DFT-r2SCAN predicts that Sr2PtCu3Ga4 (P-4m2) has a mean Bader basin volume (Sr) of 18.2 Å³, a mean Bader basin volume (Pt) of 25.1 Å³, a mean Bader basin volume (Cu) of 17.9 Å³ and a mean Bader basin volume (Ga) of 18.6 Å³.